First-principles data

DFT (LDA) gives AgGaO$_{2}$ (No. 156) an average electron speed at the Fermi level of 1.348 10⁵ m/s. DFT-PBE gives ZrMoP2 (P-6m2) an average electron speed at the Fermi level of 2.700 10⁵ m/s.